Calculated properties

GAM gives the point defect v_Si⁰ (next to 2 Hf, 2 Si and 4 Ti) in triclinic HfTi₂VSi₈ (P1, No. 1) (36-atom simulation cell) a density of states within about 0.4 eV of the Fermi level of 0.373 states/eV per atom.

r²SCAN gives the point defect W_Hf in orthorhombic HfCoSi (Pnma, No. 62) (25% W doping) a density of states within about 0.4 eV of the Fermi level of 0.550 states/eV per atom.

PBEsol predicts that orthorhombic HfZr₄Al (Amm2, No. 38) has a density of states within about 0.4 eV of the Fermi level of 0.939 states/eV per atom and an energy of mixing from Hf5Al and Zr5Al in the P-62m structure of 0.371 meV/atom.

r2SCAN+D3(BJ) gives hexagonal Ta₂WMoSe₈ (P-6m2, No. 187) a density of states within about 0.4 eV of the Fermi level of 0.353 states/eV per atom.